DFT results

Calculations on Cu2CrTe4 (P-42m) with r²SCAN yield a fastest magnon speed of 96 km/s.
With r²SCAN, we obtain for Y4Ga2S (C2/m) a fastest magnon speed of 37 km/s and a slowest magnon speed of 25 km/s.
Calculations on Ti2CrIn (P4/mmm) with r²SCAN yield a fastest magnon speed of 62 km/s and a slowest magnon speed of 48 km/s.
With r²SCAN, we obtain for TiV2MoO6 (R3) a fastest magnon speed of 7.3 km/s.
With r²SCAN, we obtain for lithium manganese dioxide (LiMnO2) (Pmmn) a fastest magnon speed of 26 km/s.